SiMe4 adsorbed on hydroxylated monoclinic HfO2(001), with 7.6 bridging OH per nm², coverage 0.95 per nm², intact
functional: rev-vdW-DF2//r2SCAN+rVV10
remark: not checked against measurements
E_slab+ads − E_slab − E_ads,free: -0.43 eV

amorphous In-Zn oxide (In:Zn = 2:1), Zn atom (neighbours O at 1.96, 2.07, 2.14 and 2.16 Å; H at 1.82 Å; nearest metal Zn at 2.96 Å; 1.82 Å from the defect) at two interstitial H from a split H2 (charge 0; as one H on metal and a hydroxyl; the metals nearest to either H are Zn at 1.8 Å, In at 2.0 Å, Zn at 2.5 Å, In at 2.6 Å and In at 2.6 Å)
functional: r2SCAN
remark: such values missed their lab check; a learned potential made the glass; the sign means little, as η is near 1
zinc-67 quadrupolar coupling C_Q: -20.1 MHz
electric field gradient asymmetry parameter: 0.99

amorphous indium gallium zinc oxide with an atomic ratio of In:Ga:Zn = 2:1:3, O atom (bonded to 3 In; to 3 In and 1 Zn without the defect; 2.45 Å from the defect) at an O vacancy (charge +2; the missing O was bonded to 3 In and 1 Zn; nearest metals In at 2.1 Å, In at 2.4 Å, In at 2.7 Å, Zn at 2.8 Å and Zn at 3.4 Å)
functional: r2SCAN
remark: not checked against measurements; a learned potential made the glass; includes a lasting rearrangement of the glass; without the cell's charged background, about 0.2 eV higher per unit of positive charge; with the core hole its sign may differ
O 1s BE shift (initial state only) vs. mean O BE of the defect-free film: -0.33 eV
initial-state O 1s core-level shift (CLS) from the same atom's binding energy in the pristine structure: -0.05 eV

TaN (space group P-62m), I migration by the interstitial mechanism, at rest I takes a site of N and pushes that atom out, in the fastest direction, along [001], under 1 bar each of HI and H2, as if the solution stayed dilute and no compound formed
functional: PBEsol + harmonic transition-state theory on rescaled r2SCAN geometries and vibrations
remark: not checked against measurements; the small cell strains the interstitial, raising its energy; the small cell strains the saddle, raising its energy; one saddle of the network is mostly a move of host atoms, with an assumed prefactor; a lower path may have been missed
log10 permeability in atoms/(m·s) at 100 °C: -197.5
log10 permeability in atoms/(m·s) at 400 °C: -102.3
log10 permeability in atoms/(m·s) at 800 °C: -58.1

amorphous-phase GeSe, reaction Ge-Ge + H2S → Ge-SH + H-Ge of one molecule with one Ge-Ge bond, at one 2.6 Å bond picked as typical, with the attacked Ge bonded to 3 Se and 1 Ge, and the leaving Ge to 2 Se and 1 Ge at angles of 94° and 103° to the bond
functional: r2SCAN on r2SCAN+rVV10 geometries
remark: barely checked against measurements; a learned potential made the glass; probably about 0.2 eV too low, to judge by coupled cluster on molecules; the attacked bond doesn't fully break
transition-state energy relative to the gas-phase molecule and pristine glass: 2.24 eV

A-type La2O3, O-Si pair (O(i)–Si(La)), charge -1, on the O site with 4 La at 2.37 to 2.45 Å, atom: O with 1 Si at 1.68 Å and 3 La at 2.63 to 2.77 Å, 1.7 Å from the defect
functional: PBEsol ΔSCF on r2SCAN geometries
remark: such values missed their lab check
O 1s BE shift referenced to the same crystallographic site in the pristine host: 0.71 eV
O 1s XPS chemical shift vs. the mean of all oxygen sites in the defect-free crystal: 0.84 eV

Si(111):H (1 H per top Si), etch step (*Si)SiBr3 + HBr(g) → *SiH + SiBr4(g) (HBr breaking the last Si-Si back bond; once the site has reacted with 2 HBr), 1.15 nm² cell
functional: r2SCAN+rVV10
remark: may include the relief of strain in an etched pit
length of the newly formed Si–H bond in the product: 1.47 Å

amorphous indium gallium oxide with an atomic In:Ga ratio of 1:5, O atom (bonded to 2 In and 2 Ga at 1.95 to 2.25 Å), defect-free, quenched sample 4
functional: HSE06 on r2SCAN geometries
remark: such values missed their lab check; a learned potential made the glass
¹⁷O quadrupole coupling constant (C_Q): 2.71 MHz

α-cristobalite SiO2(101) with a single-silanol density of 4.9 nm⁻², band of the bend of OH bonded to Si (mixed with the Si-O stretch of OH bonded to Si; motion of the slab's own bonds; the higher in wavenumber of 2 such; one mode per cell) at the reacting site before the step O-SiMe3* + AlMe2(OiPr) → O-AlMe(OiPr)* + SiMe4 (earlier: SiMe3(NMe2) binds at O-H and loses NMe2 as HNMe2), 1.6 nm² cell
functional: PBEsol
remark: such values missed their lab check in r2SCAN+rVV10
harmonic vibrational frequency: 988 cm⁻¹

amorphous indium gallium zinc oxide with an atomic ratio of In:Ga:Zn = 1:2:1, Ga atom (with a share of the trapped electrons; neighbours O at 1.86, 1.87 and 1.89 Å; nearest metal Ga at 2.49 Å; 5.09 Å from the defect) at interstitial H (charge -1; as a hydroxyl; nearest metals Zn at 2.3 Å, Ga at 2.6 Å, In at 2.7 Å, In at 2.7 Å and In at 2.8 Å)
functional: r2SCAN
remark: not checked against measurements; a learned potential made the glass; metals trap two of the electrons, and in HSE06 such forms are almost never as stable as charge +1; includes a lasting rearrangement of the glass; without the cell's charged background, about 0.2 eV higher per unit of positive charge; with the core hole its sign may differ
Ga 1s BE shift (initial state only) vs. mean Ga BE of the defect-free film: -0.18 eV
initial-state Ga 1s core-level shift (CLS) from the same atom's binding energy in the pristine structure: 0.37 eV

GaN (wurtzite), Sr content 25% and Zr content 25% of cation sites, stress-free, one quasi-random Ga24Sr12Zr12N48 cell, uniform polarization reversal through the layered hexagonal structure
functional: PBEsol
remark: not checked against measurements
transition-state energy for polarization switching, relative to the initial polar state: 173.5 meV per formula unit
energy difference between the reversed and initial states at fixed dopant positions: -3.0 meV per formula unit
c-axis spontaneous polarization, half the polarization change on switching: 97.9 μC cm⁻²

Ba-doped rock-salt SrO (8 Ba replacing Sr in 16 formula units), one quasi-random cell, stress-free, space group P1, pseudocubic axes a ≤ b ≤ c, single domain at 0 K and fixed strain
functional: LDA
remark: the same calculation in r2SCAN+rVV10 missed its lab check; a very soft mode makes the permittivity uncertain along one axis; the cell is polar, so this may be a frozen ferroelectric's response
average static dielectric constant: 63.6
static relative permittivity along the a axis: 51.8
static permittivity in the b direction: 54.0
c-axis static dielectric constant: 84.8

zinc-blende GaAs (space group F-43m), S on As's site next to interstitial H, charge +1, spin 1/2, about C3v symmetry, nucleus: As with 4 Ga at 2.44 to 2.45 Å, 8.52 Å from the atom with the most spin, mean of 3 alike
functional: HSE06
remark: this charge is never the stable one
spin-up minus spin-down electron count in the atom's Voronoi cell: 0.013 electrons
atomic s spin population ρ_s (PAW sphere): 0.001 electrons
spin-up minus spin-down p occupation in the atom's PAW sphere: 0.007 electrons

sapphire (Al2O3), Zr-La pair (Zr(Al)–La(Al)), charge 0, spin 1/2, about C3 symmetry, nucleus: O with 3 Al at 1.83 to 1.98 Å and 1 Zr at 2.08 Å, 2.08 Å from the atom with the most spin, mean of 3 alike
functional: PBEsol on HSE06 geometries
¹⁷O isotropic hyperfine coupling constant: 1.11 MHz
¹⁷O anisotropic HFCC A_aniso (A∥ = A_iso + 2A_aniso): -2.67 MHz
eQV_zz/h at the ¹⁷O nucleus: 2.55 MHz
spin-up minus spin-down electron count in the atom's Voronoi cell: 0.032 electrons

gaseous Ru(PF3)5, 10 Pa in 100 Pa of N2
functional: unimolecular rate theory on CCSD(T)//PBE0-D3(BJ)
remark: the same calculation in ωB97M-V missed its lab check on main-group rates
upper-limit log10 k_tot (k_tot in s⁻¹), single-step unimolecular dissociation, all channels, 200 °C: 0.0

a single Ti adatom on monolayer WSe2 under 1.5% of biaxial tension
functional: PBEsol
remark: the same calculation in r2SCAN+rVV10 missed its lab check on metal adatoms; a closer site of lower spin may have been missed
adsorption energy relative to the free atom (negative = bound): -2.158 eV